We ran PBEsol on a 180° ferroelectric domain wall lying in the (11-20) plane of wurtzite BN ((11-20) armchair IDB, ε_xx = ε_yy = +4% with z ∥ c) (remark: not checked against measurements; the path didn't fully converge) and found that its activation energy per unit area for moving the entire domain wall one step is 889.0 mJ/m².

When the 180° domain wall on (110) in tetragonal PbTiO3 (at -1% biaxial strain across the polar axis) is calculated with LDA on r2SCAN+rVV10 geometries (remark: not checked against measurements; may not be converged with the cell's length), the activation energy per unit area for moving the entire domain wall one step is 233.7 mJ/m².

We ran LDA on r2SCAN+rVV10 geometries on a 180° wall with an (110) wall plane in the polar o-phase (Pca2_1) of HfO2 (with the tetragonal pattern reversed and the polar layers in register) (remark: not checked against measurements; the true top may be higher) and found that its E_b for moving the whole wall by one step via oxygen crossing the cation plane is 51.3 mJ/m².

We ran HSE06 on r2SCAN+rVV10 geometries on the (100) boundary between ferroelectric domains with polarizations 180° apart in tetragonal BaTiO3 (in-plane strain η_1 = η_2 = -0.5% (Voigt), polar axis along 3) (remark: not checked against measurements; may not be converged with the cell's length) and found that its activation energy per unit area for moving the entire domain wall one step is 27.9 mJ/m².

When the 180° domain wall on (10-10) in wurtzite ZnO (the zigzag inversion boundary IDB*) is calculated with PBEsol (remark: not checked against measurements; the path didn't fully converge; the true top may be higher), the activation energy per unit area for moving the entire domain wall one step is 230.3 mJ/m².

We ran PBEsol on the (100) boundary between ferroelectric domains with polarizations 180° apart in tetragonal KNbO3 (in-plane strain η_1 = η_2 = -2% (Voigt), polar axis along 3) (remark: not checked against measurements; the path didn't fully converge) and found that its activation energy per unit area for moving the entire domain wall one step is 170.7 mJ/m².